Within r2SCAN ΔSCF, a germanium atom occupying an aluminum lattice site (Ge_Al) in α-Al2O3 in R-3c (charge -1, atom: Al with 6 O at 1.90 to 1.93 Å, 2.8 Å from the defect) (remark: such values missed their lab check, which had only other elements) is found to have an EB(Al 2p) − EB(Al 2p, perfect crystal) of -0.59 eV, an initial-state contribution to the Al 2p core-level shift relative to the perfect crystal of -0.55 eV and a screening contribution to the Al 2p binding-energy shift with respect to the pristine crystal of -0.04 eV.